DFT results

[RPBE//rev-vdW-DF2] reaction Ni(iPr-dad)2* → Ni(iPr-dad)* + iPr-dad* on Al-terminated NiAl(100), iPr-dad: 1,4-diisopropyl-1,4-diazabutadiene (remark: the path may rise further; only an estimate, as no saddle converged): reaction barrier measured from the adsorbed reactant = 0.17 eV, ETS relative to the gas-phase reactant = 0.17 eV
[optB88-vdW//rev-vdW-DF2] the reaction Ir(CH2CHCH2)(CO)3* → Ir(CH2CHCH2)(CO)2* + CO* on Ir(211) precovered with 7.7 O per nm², 1.82 nm² cell (remark: the same calculation in rev-vdW-DF2 missed its lab check on clean surfaces' barriers; an adsorbed state may be short-lived; it may split as it lands): reaction barrier measured from the adsorbed reactant = 0.12 eV
[r²SCAN+rVV10//rev-vdW-DF2] the reaction Hf(NH3)CpCl2* → HfCpCl2* + NH3* on Hf/N-terminated HfN(100) (remark: the same calculation in rev-vdW-DF2 missed its lab check): reaction barrier measured from the adsorbed reactant = 0.13 eV
[r²SCAN+rVV10//rev-vdW-DF2] the reaction Ti(CH3CH(CH3)O)* → Ti(CH3C(CH3)O)* + H* on Si/Ti-terminated C54-TiSi2(131) (axes a < b < c) (remark: the same calculation in rev-vdW-DF2 missed its lab check): reaction barrier measured from the adsorbed reactant = 1.01 eV
[r²SCAN+rVV10//rev-vdW-DF2] H₂ dissociation (H₂* → 2 H*) on Ru(0001) with 9.8 preadsorbed NH per nm², supercell area of 1.02 nm² (remark: the same calculation in rev-vdW-DF2 missed its lab check on clean surfaces' barriers; the layer rearranges into a higher form than its reference, and a lower one may exist; getting through the layer probably has a higher barrier; the top lies below the separated reactants or products): reaction barrier measured from the adsorbed reactant = -0.06 eV, transition-state energy relative to the separately adsorbed products = 0.41 eV, ETS relative to the gas-phase reactant = -0.18 eV
[optB88-vdW//rev-vdW-DF2] Al(Me-amd)Cl* → Al(Me-amd)* + Cl* on the Al/Ru-terminated RuAl(110) surface, Me-amd: N,N'-dimethylacetamidinate (remark: the same calculation in rev-vdW-DF2 missed its lab check): reaction barrier measured from the adsorbed reactant = 0.20 eV
[r²SCAN+rVV10//rev-vdW-DF2] the reaction SiF2I* → SiFI* + F* on Mo/Si-terminated tetragonal MoSi2(110) (remark: the same calculation in rev-vdW-DF2 missed its lab check): reaction barrier measured from the adsorbed reactant = 1.04 eV
[r²SCAN+rVV10//rev-vdW-DF2] Al(C₂H₅)Cl* → AlCl* + C₂H₅* on D0₂₃ ZrAl₃(110) (Al-terminated) (remark: the same calculation in rev-vdW-DF2 missed its lab check): reaction barrier measured from the adsorbed reactant = 0.37 eV
[r²SCAN+rVV10//rev-vdW-DF2] reaction Rh(EtCp)(CO)2* → Rh(EtCp)(CO)* + CO* on Rh(111) precovered with 5.7 NH per nm², supercell area of 1.57 nm² (remark: the same calculation in rev-vdW-DF2 missed its lab check on clean surfaces' barriers; the slab's lower magnetic state isn't used): reaction barrier measured from the adsorbed reactant = 0.15 eV, ETS relative to the gas-phase reactant = -2.85 eV, difference in gas-referenced transition-state energy between the covered and clean surfaces (covered − clean) = 1.03 eV
[optB88-vdW//rev-vdW-DF2] the reaction Al(CH3)2Cl* → Al(CH3)Cl* + CH3* on Al-terminated θ-CuAl2(001) precovered with 3.8 (Cp) per nm², 1.83 nm² cell (remark: the same calculation in rev-vdW-DF2 missed its lab check on clean surfaces' barriers; the surface itself rearranges; an adsorbed state may be short-lived; the barrier may be far too high, as the path may not begin at the reactant's lowest pose; the layer rearranges into a higher form than its reference, and a lower one may exist; the search may have missed a lower arrangement of the layer): reaction barrier measured from the adsorbed reactant = 1.59 eV
[rev-vdW-DF2] surface reaction SiHCl₃(ads) → SiCl₃(ads) + H(ads) on Ni/Si-terminated NiSi(111) initially covered with PF₃ at 2.6 per nm², supercell area of 1.16 nm² (remark: this method missed its lab check on clean surfaces' barriers): reaction barrier measured from the adsorbed reactant = 0.81 eV, ETS relative to the gas-phase reactant = 0.45 eV, difference in gas-referenced transition-state energy between the covered and clean surfaces (covered − clean) = 0.55 eV
[RPBE//rev-vdW-DF2] dissociation of adsorbed MoOCl₄ into MoCl₄* and O* on Si-terminated Mo₃Si(110) bearing 3.0 N(CH₃)₂ per nm², supercell area of 1.35 nm² (remark: the barrier may be too high, as the path starts above the reactants' lowest state; the saddle has no imaginary mode on a rigid slab; the layer rearranges into a higher form than its reference, and a lower one may exist): reaction barrier measured from the adsorbed reactant = 0.68 eV, ETS relative to the gas-phase reactant = -0.14 eV, difference in gas-referenced transition-state energy between the covered and clean surfaces (covered − clean) = 1.05 eV
[rev-vdW-DF2] reaction Mo(cyclo[CCHCHCHCH])(Cp)* → Mo(Cp)* + cyclo[CCHCHCHCH]* on Mo(111) (remark: this method missed its lab check; an adsorbate's ring lies on the surface, and has nearly left its metal; the barrier may be far too high, as the path may not begin at the reactant's lowest pose): reaction barrier measured from the adsorbed reactant = 0.89 eV
[optB88-vdW//rev-vdW-DF2] the reaction Ni(CH2CHCH2)2* → Ni(CH2CHCH2)(CH2CCH2)* + H* on Ni-terminated δ-Ni2Si(100) (axes b < a < c) precovered with 7.6 H per nm², 1.05 nm² cell (remark: the same calculation in rev-vdW-DF2 missed its lab check on clean surfaces' barriers; the layer rearranges into a higher form than its reference, and a lower one may exist; the barrier may be too low, as DFT didn't follow the whole path): reaction barrier measured from the adsorbed reactant = 1.11 eV, ETS relative to the gas-phase reactant = -1.33 eV
[RPBE//rev-vdW-DF2] reaction Al(C2H5)2(hfac)* → Al(C2H5)(hfac)* + C2H5* on Al/Cu-terminated η2-CuAl(001) (axes b < c < a), hfac: hexafluoroacetylacetonate: reaction barrier measured from the adsorbed reactant = 0.73 eV, ETS relative to the gas-phase reactant = 0.05 eV
[RPBE//rev-vdW-DF2] W(c-CCHCHCHCHCH)* → W* + c-CCHCHCHCHCH* on W(110) (remark: an adsorbate's ring lies on the surface, and has nearly left its metal): reaction barrier measured from the adsorbed reactant = 0.76 eV
[optB88-vdW//rev-vdW-DF2] the reaction CoI* → Co* + I* on Co(0001) (remark: the same calculation in rev-vdW-DF2 missed its lab check): reaction barrier measured from the adsorbed reactant = 0.07 eV
[r²SCAN+rVV10//rev-vdW-DF2] W(CH₃)₆* → W(CH₂)(CH₃)₅* + H* on the Si-terminated tetragonal WSi₂(112) surface with 4.8 CH₃/nm² preadsorbed, supercell area of 1.24 nm² (remark: the same calculation in rev-vdW-DF2 missed its lab check on clean surfaces' barriers; a lower path, on which other bonds change too, may exist): reaction barrier measured from the adsorbed reactant = 2.35 eV, ETS relative to the gas-phase reactant = 1.96 eV
[r²SCAN+rVV10//rev-vdW-DF2] dissociation of adsorbed SiBr₃CH₃ to adsorbed SiBr₃ and CH₃ on Si-terminated HfSi(210) (lattice constants b < c < a) (remark: the same calculation in rev-vdW-DF2 missed its lab check; the path may rise further; only an estimate, as no saddle converged; further bonds break past the saddle): reaction barrier measured from the adsorbed reactant = 0.12 eV, ETS relative to the gas-phase reactant = -0.80 eV
[rev-vdW-DF2] SiHOCH₃* dissociation to CH₃O* and SiH* on the Si termination of ZrSi₂(021) (c < a < b setting) (remark: this method missed its lab check): reaction barrier measured from the adsorbed reactant = 0.49 eV
[optB88-vdW//rev-vdW-DF2] the reaction AlH(CH3)2* → Al(CH3)2* + H* on Al/Sc-terminated Al3Sc(111) precovered with 2.5 Me-amd per nm², 2.03 nm² cell, Me-amd: N,N'-dimethylacetamidinate (remark: the same calculation in rev-vdW-DF2 missed its lab check on clean surfaces' barriers): reaction barrier measured from the adsorbed reactant = 0.08 eV, transition-state energy relative to the separately adsorbed products = 0.31 eV, ETS relative to the gas-phase reactant = -1.61 eV
[rev-vdW-DF2] the reaction CH3CH2CH2N(CH3)CH3* → CH3CHCH2N(CH3)CH3* + H* on Al-terminated Ni2Al3(10-11) (remark: this method missed its lab check): reaction barrier measured from the adsorbed reactant = 0.96 eV, ETS relative to the gas-phase reactant = -0.18 eV
[optB88-vdW//rev-vdW-DF2] reaction Ti(NH3)CpCl* → Ti(HCl)(NH2)(Cp)* on N/Ti-terminated TiN(100) (remark: the same calculation in rev-vdW-DF2 missed its lab check; the path's real top is probably higher; probably too high; only an estimate, as no saddle converged; the top lies below the separated reactants or products): reaction barrier measured from the adsorbed reactant = 1.91 eV
[rev-vdW-DF2] reaction Ti(CH3CH(CH3)O)* → Ti(CH3C(CH3)O)* + H* on Si/Ti-terminated Ti5Si3(0001) (remark: this method missed its lab check; the program warned about an electronic state): reaction barrier measured from the adsorbed reactant = 0.34 eV
[r²SCAN+rVV10//rev-vdW-DF2] bond scission step CHCCHCC* → CCCHCC* + H* on the Al/Co-terminated (110) facet of CoAl at an initial coverage of 3.3 I* per nm², supercell area of 0.91 nm² (remark: the same calculation in rev-vdW-DF2 missed its lab check on clean surfaces' barriers; the barrier may be too high, as the path starts above the reactants' lowest state; the slab's lower magnetic state isn't used): reaction barrier measured from the adsorbed reactant = 1.31 eV, transition-state energy relative to the separately adsorbed products = 1.15 eV, difference in gas-referenced transition-state energy between the covered and clean surfaces (covered − clean) = 1.11 eV
[RPBE//rev-vdW-DF2] the reaction CHCCC* → CCCC* + H* on Sc/Si-terminated ScSi(010) (axes c < a < b): reaction barrier measured from the adsorbed reactant = 1.50 eV
[optB88-vdW//rev-vdW-DF2] dissociation of adsorbed SiH₃Cl into SiH₂Cl* and H* on Si-terminated CoSi₂(111) bearing 3.6 CO per nm², supercell area of 1.12 nm² (remark: the same calculation in rev-vdW-DF2 missed its lab check on clean surfaces' barriers; DFT didn't follow the whole path): reaction barrier measured from the adsorbed reactant = 0.93 eV, transition-state energy relative to the separately adsorbed products = 1.25 eV, ETS relative to the gas-phase reactant = 0.44 eV
[optB88-vdW//rev-vdW-DF2] elementary step SiHCl₃* → SiCl₃* + H* on the Si-terminated (101̄2) surface of TaSi₂ at a preadsorbed Si coverage of 11.8 nm⁻², supercell area of 1.53 nm² (remark: the same calculation in rev-vdW-DF2 missed its lab check on clean surfaces' barriers): reaction barrier measured from the adsorbed reactant = 0.80 eV, ETS relative to the gas-phase reactant = 0.20 eV
[rev-vdW-DF2] reaction cyclo[CH(SiI₃)CHCHCHCH]* → (Cp)* + SiI₃* on Si-terminated Mo₅Si₃(110) (remark: this method missed its lab check; the barrier may be far too high, as the path may not begin at the reactant's lowest pose; DFT didn't follow the whole path): reaction barrier measured from the adsorbed reactant = 0.88 eV, ETS relative to the gas-phase reactant = -1.00 eV